Relaxed structures from a DFT study of a free-standing 0.92 nm diameter [100] nanowire of Ru2Al3 (I4/mmm); 15 atoms per repeat

They can include metastable forms, forms that only their symmetry keeps from distorting, and reference structures, such as a clean host or a free molecule. Many lattices were held, and may come from another functional.

A wire (9 Al and 6 Ru atoms), relaxed in PBEsol:
15
Lattice="3.076 0 0 0 19.6 0 0 -9.8 16.9741" pbc="T F F"
Al 0 4.701 4.285
Ru 1.538 3.25 5.592
Ru 1.538 6.072 5.664
Al 0 1.865 6.898
Al 0 7.447 7.039
Al 0 4.65 7.173
Ru 1.538 8.962 8.198
Ru 1.538 2.982 8.584
Ru 1.538 6.096 8.76
Al 0 7.89 9.723
Al 0 1.55 9.868
Al 0 4.478 9.978
Al 1.538 6.121 11.418
Al 1.538 2.87 11.644
Ru 0 4.566 12.482

A wire (9 Al and 6 Ru atoms, spin-polarized), relaxed in r2SCAN:
15
Lattice="3.076 0 0 0 19.6 0 0 -9.8 16.9741" pbc="T F F"
Al 0 4.708 4.314
Ru 1.538 3.227 5.574
Ru 1.538 6.102 5.653
Al 0 1.869 6.903
Al 0 4.648 7.144
Al 0 7.448 7.058
Ru 1.538 8.969 8.195
Ru 1.538 2.976 8.586
Ru 1.538 6.083 8.76
Al 0 7.885 9.706
Al 0 1.563 9.882
Al 0 4.472 9.976
Al 1.538 6.098 11.411
Al 1.538 2.885 11.64
Ru 0 4.567 12.502
